DFT results

Q: What does AM05 give for BiIn (No. 187) (remark: doubtful: it includes the strain energy of another functional's geometry)?
A: The ΔE_f is 0.05 eV per atom.